Simulation summary

Ag2PrSi2 (100) (I4/mmm), 4.2 Å thick film
functional: DFT-r2SCAN
magnetic moment per atom: 0.47 μB/atom

GeSiTi (F222)
functional: AM05
density of states within about 0.4 eV of the Fermi energy: 0.362 states/eV per atom